Computed values

Ca segregated at the Σ5 (310)[001] symmetric tilt grain boundary in fcc Cu, preferred segregation site, areal solute density 1/0.81 nm⁻² by r²SCAN -> shortest Ca-Cu distance from the solute 2.76 Å, Bader charge of the Ca solute 1.32 e, Voronoi volume of the Ca solute 16.0 Å³